{"compound": "alpha-MoTe2", "system": "N interstitial", "method": "hybrid DFT (HSE06)", "minimum N–Mo interatomic distance in charge state -1 [Å]": 2.02}